{"compound": "tetragonal Ga2AsP (100) [zincblende (110)]/orthorhombic InGaN2 (100) [wurtzite (11-20)] heterostructure", "method": "r²SCAN+rVV10 with HSE06 band edges", "valence offset (film less substrate) [eV]": 0.806, "conduction offset (film less substrate) [eV]": 0.971}
{"compound": "InGaP2 (001) covered by TaN", "method": "r²SCAN with HSE06 band edges", "remark": "this method failed a lab check: a barrier's change between two contacts on one III–V crystal; this method failed a lab check: a barrier's change between two nitrides or other such compounds on Si or Ge", "electron barrier [eV]": 0.886, "hole barrier [eV]": 0.847}
{"compound": "hexagonal CdS (10-10)/orthorhombic Ag2GeS3 (100) heterostructure, fit 2", "method": "r²SCAN+rVV10 with HSE06 band edges", "valence offset (film less substrate) [eV]": -0.387, "conduction offset (film less substrate) [eV]": 0.184}
{"compound": "LaAl0.5Sc0.5O3–SrHf0.5Sn0.5O3 heterointerface, pseudomorphic on Ba0.5Pb0.5Zr0.5Ge0.5O3(001)", "method": "a dielectric-dependent hybrid+SOC", "remark": "this method failed a lab check: barrier for electrons", "electron barrier from the first layer into the second [eV]": 0.00896}
{"compound": "Pm-3m ErMg(100) on P-6m2 WC(10-11)", "method": "r²SCAN+rVV10", "work of separation [J/m²]": 4.02, "shortest distance across [Å]": 2.43, "contact potential [eV]": -1.11}
{"compound": "orthorhombic AlO2H (100)/TiO2 (110) (P42/mnm) heterostructure", "method": "r²SCAN+rVV10 with HSE06 band edges", "valence offset (film less substrate) [eV]": -0.716, "conduction offset (film less substrate) [eV]": 3.76}
{"compound": "vertical HfS2/Cu2WS4 heterostructure of monolayers", "method": "HSE06 with r²SCAN's spin-orbit shift", "theoretical lower sheet's gap [eV]": 2.48, "theoretical upper sheet's gap [eV]": 2.01}
{"compound": "GaSb (100) covered by Sb", "observed": "Sb on GaSb: Schottky barrier for electrons 0.42 eV (300 K, n-type; average where reported values spread)", "method": "r²SCAN with HSE06 band edges", "remark": "this method failed a lab check: a barrier's change between two contacts on one III–V crystal; this method failed a lab check: a barrier's change between two nitrides or other such compounds on Si or Ge", "electron barrier [eV]": 0.239, "hole barrier [eV]": 0.299}
{"compound": "zircon-type YVO4 (100) on rhombohedral KSmS2 (0001)", "method": "r²SCAN+rVV10", "work of separation [J/m²]": 0.277, "shortest distance across [Å]": 2.69, "interface dipole [eV]": 2.23}
{"compound": "tetragonal Cu2ZnSiTe4 (103) contacted by hexagonal TaB2 (0001)", "method": "r²SCAN+rVV10 with HSE06 band edges", "remark": "this method failed a lab check: a barrier's change between two metals on one substrate", "electron barrier [eV]": 0.617, "hole barrier [eV]": 0.261}
{"compound": "LuRu on amorphous HfSiO4", "method": "DFT (r2SCAN)", "remark": "a learned potential made the glass; this method failed a lab check: effective work function on HfO₂", "effective work function [eV]": 3.82}
{"compound": "cubic AlAs (110)/orthorhombic LiC (101) heterostructure", "method": "r²SCAN+rVV10 with HSE06 band edges", "valence offset (film less substrate) [eV]": 2.02, "conduction offset (film less substrate) [eV]": -0.641}
{"compound": "F-43m GaN(110) on R-3m B6As(10-11)", "method": "r²SCAN+rVV10", "shortest distance across [Å]": 1.55, "interface dipole [eV]": -1.09}
{"compound": "cubic ZnSe2 (100) on monoclinic TaON (11-1)", "method": "r²SCAN+rVV10", "work of separation [J/m²]": 0.520, "shortest distance across [Å]": 1.99, "interface dipole [eV]": -0.211}
{"compound": "tetragonal BaS3 (100) contacted by fcc Cu (100), fit 3", "method": "r²SCAN+rVV10 with HSE06 band edges", "remark": "this method failed a lab check: a barrier's change between two metals on one substrate", "electron barrier [eV]": 1.03, "hole barrier [eV]": 1.42}
{"compound": "RaCa2O3", "space_group": "P-3m1", "method": "DD-r²SCANH with spin-orbit coupling", "theoretical band gap [eV]": 4.8}
{"compound": "fcc Pb (100) on tetragonal CaHCl (001)", "method": "r²SCAN+rVV10", "shortest distance across [Å]": 3.60, "interface dipole [eV]": 0.227}
{"compound": "tetragonal Sn (110) on cubic Mo3Si (110), fit 2", "method": "r²SCAN+rVV10", "work of separation [J/m²]": 3.47, "shortest distance across [Å]": 2.78, "contact potential [eV]": 0.650}
{"compound": "half-Heusler YNiSb (110) contacted by hexagonal Pd2Si (10-10)", "method": "r²SCAN+rVV10 with HSE06 band edges", "remark": "this method failed a lab check: a barrier's change between two metals on one substrate", "electron barrier [eV]": 0.224, "hole barrier [eV]": 0.176}
{"compound": "Fm-3m NbN(100) on C2/c Bi2Se3O10(110)", "method": "r²SCAN+rVV10 with HSE06 band edges", "remark": "this method failed a lab check: a barrier's change between two metals on one substrate", "electron barrier [eV]": 0.183, "hole barrier [eV]": 4.51}
{"compound": "monoclinic Al2O3 (100)/chalcopyrite MgGeAs2 (100) heterostructure", "method": "r²SCAN+rVV10 with HSE06 band edges", "valence offset (film less substrate) [eV]": -3.86, "conduction offset (film less substrate) [eV]": 1.26}
{"compound": "TiMo3", "space_group": "Immm", "method": "DFT (r2SCAN)", "volume [Å³/atom]": 16}
{"compound": "cubic Cu3NbSe4 (110)/tetragonal InGaSb2 (100) [zincblende (110)] heterostructure", "method": "r²SCAN+rVV10 with HSE06 band edges", "valence offset (film less substrate) [eV]": -1.09, "conduction offset (film less substrate) [eV]": 0.942}
{"compound": "orthorhombic Zn2SnO4 (101) [spinel (111)] on zircon-type TbVO4 (110)", "method": "r²SCAN+rVV10", "work of separation [J/m²]": 0.793, "shortest distance across [Å]": 1.89, "interface dipole [eV]": 0.208}